{"compound": "Zn2Au2Ba", "space_group": "I4/mmm", "method": "r2SCAN", "average Bader volume per Ba atom [Å³]": 26.1, "average Bader volume per Au atom [Å³]": 27.9, "average Bader volume per Zn atom [Å³]": 16.2}
{"compound": "CrTlK2I6", "space_group": "R-3", "method": "r²SCAN+U+rVV10", "energy offset ΔE to the next same-spin valence band [eV]": 0.00}